Computed values

At the DFT-r2SCAN level, tetragonal TaPd$_2$Zn in P4/mmm, #123 shows an electronic density of states near the Fermi level (within about 0.2 eV) of 0.458 states/eV per atom, a direction-averaged Drude plasma frequency of 5.927 eV, an ω$_p$ (basal plane) of 5.976 eV, a Drude plasma energy ħω_p along the c axis of 5.829 eV, a directionally averaged resistivity–mean free path product of 9.655 10⁻¹⁶ Ω m² and an ab-plane ρ × λ of 9.180 10⁻¹⁶ Ω m².